{"formula": "Au8GaSi2", "sg": "C2/m", "xc": "r2SCAN", "L* (CIELAB colour)": 88, "a*": 0.00, "b*": 8, "CIE 1976 a,b chroma": 8}